First-principles data

rhombohedral LiCu3Se3 (No. 166)
functional: r²SCAN
formation energy from the elements: -0.44 eV/atom

Rb2Ni4O8(NO3) (P3m1)
functional: r2SCAN+rVV10
formation energy from the elements: -1.14 eV/atom

calcite-type FeBO3 (R-3c)
functional: PBE+U
formation energy from the elements: -2.17 eV/atom

trigonal VReCl6 (No. 162)
functional: r2SCAN+U
formation energy from the elements: -1.09 eV/atom

cubic Y4Sn3 (No. 220)
functional: GGA-PBE
formation energy from the elements: -0.78 eV/atom

monoclinic BaMg2Ga2N4 (No. 8)
functional: r²SCAN
formation energy from the elements: -0.80 eV/atom

tetragonal Cs2PdI2Cl4 (No. 139)
functional: HSE06
formation energy from the elements: -1.21 eV/atom

TaBeB (P-6m2)
functional: r²SCAN
formation energy from the elements: -0.73 eV/atom

CsCd4As3 (P4/mmm)
functional: r²SCAN
formation energy from the elements: -0.37 eV/atom

monoclinic K2PtP4 (No. 12)
functional: r²SCAN
formation energy from the elements: -0.52 eV/atom

orthorhombic Ra2BaAsAt3 (No. 47)
functional: r²SCAN
formation energy from the elements: -1.63 eV/atom

orthorhombic BeZrN2 (No. 62)
functional: r²SCAN
formation energy from the elements: -1.52 eV/atom

tetragonal CePt2B2C (No. 139)
functional: r²SCAN
formation energy from the elements: -0.72 eV/atom

rhombohedral V3AsCl3 (No. 166)
functional: r2SCAN+rVV10
formation energy from the elements: -1.08 eV/atom

cubic Rb2LiCeF6 (No. 225)
functional: r2SCAN+U
formation energy from the elements: -3.55 eV/atom

rhombohedral KPdZr2Te6 (No. 148)
functional: r2SCAN+rVV10
formation energy from the elements: -0.82 eV/atom

trigonal NaAsTeO6 (No. 149)
functional: r2SCAN+rVV10
formation energy from the elements: -1.44 eV/atom

rhombohedral AgI2 (No. 166)
functional: GGA-PBE
formation energy from the elements: -0.12 eV/atom

monoclinic Mn3W2Br12 (No. 12)
functional: r2SCAN+U+rVV10
formation energy from the elements: -0.92 eV/atom

orthorhombic MgV8O9 (No. 59)
functional: r²SCAN
formation energy from the elements: -2.30 eV/atom

orthorhombic cupric chloride (No. 61)
functional: r²SCAN
formation energy from the elements: -0.72 eV/atom
measured: CuCl2 (C2/m): formation enthalpy = -220.1 kJ/mol (298 K)

tetragonal MnRhPd (No. 129)
functional: r²SCAN
formation energy from the elements: -0.32 eV/atom

hexagonal ZrRu2 (No. 194)
functional: GGA-PBE
formation energy from the elements: -0.37 eV/atom

cubic KNaC2 (No. 198)
functional: r²SCAN
formation energy from the elements: 0.20 eV/atom

tetragonal barium iodide (No. 129)
functional: r2SCAN+rVV10
formation energy from the elements: -2.03 eV/atom
measured: BaI2 (PbCl2 type, Pnma): formation enthalpy = -144 kcal/mol (298 K)

Cs2PdBr6 (P-3m1)
functional: HSEsol
formation energy from the elements: -1.09 eV/atom

hexagonal Sc3Ti2Sb3 (No. 193)
functional: GGA-PBEsol
formation energy from the elements: -0.84 eV/atom

orthorhombic BaBiO2Cl (No. 63)
functional: HSE06
formation energy from the elements: -2.06 eV/atom

rhombohedral NiPdO2 (No. 166)
functional: GGA-PBE
formation energy from the elements: -0.67 eV/atom

rhombohedral KSc3O5 (No. 155)
functional: GGA-PBE
formation energy from the elements: -3.15 eV/atom

trigonal CaMg5N4 (No. 164)
functional: r²SCAN
formation energy from the elements: -0.88 eV/atom

tetragonal NpPt15Al4 (No. 123)
functional: GGA-PBEsol
formation energy from the elements: -0.65 eV/atom